Computed values

Pca2₁ Hf0.5Zr0.5O2 with an uncompensated oxygen-vacancy concentration of 3.12% of the O sublattice ((001) film at -2% biaxial strain, one quasi-random Hf16Zr16O62 cell, uniform polarization reversal with the polar and spacer layers swapping roles) was studied in PBEsol (remark: not checked against measurements), where its energy of the reversed state relative to the start, with the dopants left in place equals 10.5 meV per formula unit and its spontaneous polarization (half the charge switched along c) equals 61.3 μC/cm².

Within r²SCAN, cation-codoped polar orthorhombic HfO2 containing Sc (6.25% of cation sites) and Mo (3.12% of cation sites) (stress-free, one quasi-random Hf29Sc2MoO64 cell, uniform polarization reversal with the polar and spacer layers swapping roles) (remark: not checked against measurements) is found to have an energy of the reversed state relative to the start, with the dopants left in place of 2.2 meV per formula unit and a spontaneous polarization (half the charge switched along c) of 51.6 μC/cm².

cation-codoped polar orthorhombic Hf0.5Zr0.5O2 containing Ge (3.12% of cation sites) and Ti (3.12% of cation sites) (stress-free, one quasi-random Hf15Zr15GeTiO64 cell, uniform polarization reversal with the polar and spacer layers swapping roles) was studied in r2SCAN+rVV10 (remark: not checked against measurements), where its energy of the reversed state relative to the start, with the dopants left in place equals -0.9 meV per formula unit and its spontaneous polarization (half the charge switched along c) equals 48.9 μC/cm².

Within PBEsol, the polar Pca2₁ phase of HfO2 with 6.25 cat.% Ti ((001) film at +1% biaxial strain, one quasi-random Hf30Ti2O64 cell, uniform polarization reversal with the polar and spacer layers swapping roles) (remark: not checked against measurements) is found to have an energy of the reversed state relative to the start, with the dopants left in place of 0.0 meV per formula unit and a spontaneous polarization (half the charge switched along c) of 49.8 μC/cm².

cation-codoped polar orthorhombic HfO2 containing Ba (3.12% of cation sites) and Nb (6.25% of cation sites) (stress-free, one quasi-random Hf29Nb2BaO64 cell, uniform polarization reversal with the polar and spacer layers swapping roles) was studied in LDA (remark: not checked against measurements), where its energy of the reversed state relative to the start, with the dopants left in place equals -0.4 meV per formula unit and its spontaneous polarization (half the charge switched along c) equals 56.9 μC/cm².

Within r²SCAN, cation-codoped polar orthorhombic Hf0.5Zr0.5O2 containing Ge (6.25% of cation sites) and Ti (6.25% of cation sites) (stress-free, one quasi-random Hf14Zr14Ge2Ti2O64 cell, uniform polarization reversal with the polar and spacer layers swapping roles) (remark: not checked against measurements) is found to have an energy of the reversed state relative to the start, with the dopants left in place of -3.6 meV per formula unit and a spontaneous polarization (half the charge switched along c) of 35.5 μC/cm².

Cr-substituted polar orthorhombic Hf0.5Zr0.5O2 with Cr on 12.5% of cation sites and 3.12% of the O sites vacant to compensate it (stress-free, one quasi-random Hf14Zr14Cr4O62 cell, uniform polarization reversal through the tetragonal structure) was studied in LDA (remark: not checked against measurements; the tetragonal structure is distorted), where its energy of the reversed state relative to the start, with the dopants left in place equals 19.9 meV per formula unit.

Within r2SCAN+rVV10, polar orthorhombic (Pca21) HfO2 with Y on 6.25% of the cation sites and Mo on 3.12% of the cation sites (stress-free, one quasi-random Hf29Y2MoO64 cell, uniform polarization reversal with the polar and spacer layers swapping roles) (remark: not checked against measurements) is found to have an energy of the reversed state relative to the start, with the dopants left in place of 1.6 meV per formula unit and a spontaneous polarization (half the charge switched along c) of 53.5 μC/cm².

the polar Pca2₁ phase of HfO2 with 12.5 cat.% Ce ((111) film at 0% biaxial strain, one quasi-random Hf28Ce4O64 cell, uniform polarization reversal with the polar and spacer layers swapping roles) was studied in LDA (remark: not checked against measurements), where its energy of the reversed state relative to the start, with the dopants left in place equals 6.1 meV per formula unit and its spontaneous polarization (half the charge switched along c) equals 50.4 μC/cm².

In-substituted polar orthorhombic ZrO2 with In on 6.25% of cation sites and 1.56% of the O sites vacant to compensate it ((001) film at +2% biaxial strain, one quasi-random Zr30In2O63 cell, uniform polarization reversal with the polar and spacer layers swapping roles) was studied in PBEsol (remark: not checked against measurements), where its energy of the reversed state relative to the start, with the dopants left in place equals 5.8 meV per formula unit and its spontaneous polarization (half the charge switched along c) equals 43.7 μC/cm².

Within r²SCAN, Sr-substituted polar orthorhombic Hf0.5Zr0.5O2 with Sr on 3.12% of cation sites and 1.56% of the O sites vacant to compensate it ((001) film at +2% biaxial strain, one quasi-random Zr16Hf15SrO63 cell, uniform polarization reversal through the tetragonal structure) (remark: not checked against measurements; the tetragonal structure is no minimum here, so the path may pass by others) is found to have an energy of the reversed state relative to the start, with the dopants left in place of 20.7 meV per formula unit and a spontaneous polarization (half the charge switched along c) of 38.5 μC/cm².

polar orthorhombic (space group No. 29) Hf0.5Zr0.5O2 with La on 6.25% of cation sites, compensating V_O on 1.56% and uncompensated V_O on 3.12% of O sites (stress-free, one quasi-random Hf15Zr15La2O61 cell, uniform polarization reversal through the tetragonal structure) was studied in r²SCAN (remark: not checked against measurements; the tetragonal structure is distorted), where its energy of the reversed state relative to the start, with the dopants left in place equals 49.6 meV per formula unit and its spontaneous polarization (half the charge switched along c) equals 42.4 μC/cm².

Within PBEsol, the polar Pca2₁ phase of Hf0.75Zr0.25O2 with 6.25 cat.% Ti (stress-free, one quasi-random Hf23Zr7Ti2O64 cell, uniform polarization reversal with the polar and spacer layers swapping roles) (remark: not checked against measurements) is found to have an energy of the reversed state relative to the start, with the dopants left in place of -1.1 meV per formula unit and a spontaneous polarization (half the charge switched along c) of 54.4 μC/cm².

cation-codoped polar orthorhombic HfO2 containing La (3.12% of cation sites) and V (3.12% of cation sites) (stress-free, one quasi-random Hf30LaVO64 cell, uniform polarization reversal with the polar and spacer layers swapping roles) was studied in LDA (remark: not checked against measurements), where its energy of the reversed state relative to the start, with the dopants left in place equals -1.8 meV per formula unit and its spontaneous polarization (half the charge switched along c) equals 53.3 μC/cm².

Ca-substituted polar orthorhombic Hf0.75Zr0.25O2 with Ca on 3.12% of cation sites and 1.56% of the O sites vacant to compensate it (stress-free, one quasi-random Hf23Zr8CaO63 cell, uniform polarization reversal with the polar and spacer layers swapping roles) was studied in LDA (remark: not checked against measurements), where its energy of the reversed state relative to the start, with the dopants left in place equals 20.8 meV per formula unit and its spontaneous polarization (half the charge switched along c) equals 52.3 μC/cm².

Within PBEsol, polar orthorhombic (space group No. 29) HfO2 with Mg on 3.12% of cation sites, compensating V_O on 1.56% and uncompensated V_O on 1.56% of O sites (stress-free, one quasi-random Hf31MgO62 cell, uniform polarization reversal with the polar and spacer layers swapping roles) (remark: not checked against measurements) is found to have an energy of the reversed state relative to the start, with the dopants left in place of 22.5 meV per formula unit and a spontaneous polarization (half the charge switched along c) of 54.2 μC/cm².